First-principles data

- Al(100) [Fm3̄m] on an AgLaOS(001) [P4/nmm] substrate, coincidence cell 4: r²SCAN+rVV10 shortest nearest-neighbour distance across the interface 2.21 Å, interface dipole -0.959 eV
- Pd₅B₂(100) [C2/c] on a K₂Te(111) [Fm3̄m] substrate: r²SCAN+rVV10 shortest nearest-neighbour distance across the interface 2.74 Å, interface dipole 2.89 eV
- YbHg(110) [Pm3̄m] on a RuSb₂(110) [Pnnm] substrate: r²SCAN+rVV10 shortest nearest-neighbour distance across the interface 2.93 Å, interface dipole -0.929 eV
- CoB(110) [Pnma] on a Ba₂SnO₄(001) [I4/mmm] substrate: r²SCAN+rVV10 shortest nearest-neighbour distance across the interface 1.36 Å, interface dipole 3.56 eV
- MgCu₂(111) [Fd3̄m] on a NaBr(100) [Fm3̄m] substrate: r²SCAN+rVV10 shortest nearest-neighbour distance across the interface 2.67 Å, interface dipole 1.32 eV
- Bi(0001) [R3̄m] on a CdF₂(111) [Fm3̄m] substrate: r²SCAN+rVV10 shortest nearest-neighbour distance across the interface 2.90 Å, interface dipole -0.832 eV
- Co₂MnSi(111) [Fm3̄m] on a C(111) [Fd3̄m] substrate: r²SCAN+rVV10 shortest nearest-neighbour distance across the interface 1.86 Å
- SrSn₂As₂(0001) [R3̄m] on a BaSnF₆(112̄0) [R3̄] substrate: r²SCAN+rVV10 shortest nearest-neighbour distance across the interface 3.02 Å, interface dipole -0.100 eV
- V₃Sn(110) [Pm3̄n] on a HfO₂(101̄) [P2₁/c] substrate: r²SCAN+rVV10 shortest nearest-neighbour distance across the interface 2.01 Å, interface dipole 0.680 eV
- TaN(101̄1) [P6̄2m] on a Ga₂AsP(112) [P4̄m2] [zincblende (110)] substrate: r²SCAN+rVV10 shortest nearest-neighbour distance across the interface 2.00 Å, interface dipole -0.419 eV
- Al(100) [Fm3̄m] on a ZnO(101̄0) [P6₃mc] substrate: r²SCAN+rVV10 shortest nearest-neighbour distance across the interface 1.82 Å, interface dipole -0.140 eV
- In(110) [I4/mmm] on a Bi₂S₃(100) [Pnma] substrate: r²SCAN+rVV10 shortest nearest-neighbour distance across the interface 2.65 Å, interface dipole -0.0797 eV
- V(110) [Im3̄m] on an AlN(0001)A [P6₃mc] substrate, coincidence cell 3: r²SCAN+rVV10 shortest nearest-neighbour distance across the interface 1.86 Å, interface dipole -0.502 eV
- Tl(101̄0) [P6₃/mmc] on a GaN(112̄0) [P6₃mc] substrate: r²SCAN+rVV10 shortest nearest-neighbour distance across the interface 2.56 Å, interface dipole -0.921 eV
- Pt(110) [Fm3̄m] on a SnF₄(001) [I4/mmm] substrate, coincidence cell 2: r²SCAN+rVV10 shortest nearest-neighbour distance across the interface 2.38 Å, interface dipole -1.61 eV
- ZnGa₂O₄(100) [Fd3̄m] on a SiC(100) [F4̄3m] substrate, coincidence cell 2: r²SCAN+rVV10 shortest nearest-neighbour distance across the interface 1.75 Å, interface dipole -1.58 eV
- CsPbBr₃(100) [Pm3̄m] on a Si(100) [Fd3̄m] substrate: r²SCAN+rVV10 shortest nearest-neighbour distance across the interface 2.33 Å, interface dipole -0.510 eV
- Ti(0001) [P6₃/mmc] on a BaZnO₂(0001) [P3₁21] substrate: r²SCAN+rVV10 shortest nearest-neighbour distance across the interface 1.92 Å, interface dipole 2.63 eV
- Ag(111) [Fm3̄m] on a Na₃Sb(0001) [P6₃/mmc] substrate: r²SCAN+rVV10 shortest nearest-neighbour distance across the interface 2.64 Å, interface dipole 2.18 eV
- NbN(101̄2) [P6̄m2] on a Ga₂O₃(100) [C2/m] substrate, coincidence cell 2: r²SCAN+rVV10 shortest nearest-neighbour distance across the interface 1.85 Å, interface dipole 0.0103 eV
- NiSi₂(111) [Fm3̄m] on a C(100) [Fd3̄m] substrate, coincidence cell 4: r²SCAN+rVV10 shortest nearest-neighbour distance across the interface 1.85 Å
- Ti(101̄1) [P6₃/mmc] on a ZnSnAs₂(110) [I4̄2d] substrate: r²SCAN+rVV10 shortest nearest-neighbour distance across the interface 2.48 Å, interface dipole -0.727 eV
- P63/mmc RhTe(10-10) on Pmc21 AlGaN2(100) [wurtzite (11-20)]: r²SCAN+rVV10 shortest nearest-neighbour distance across the interface 2.13 Å, interface dipole 0.239 eV
- Pm-3m MgAu(110) on P63/m Nb3Te4(10-10): r²SCAN+rVV10 shortest nearest-neighbour distance across the interface 2.72 Å